Computed values

## Ni2Pt2Zn3Ge(104) (P4/mmm, No. 123), no spin
r2SCAN meta-GGA results
surface energy: 1.23 J/m2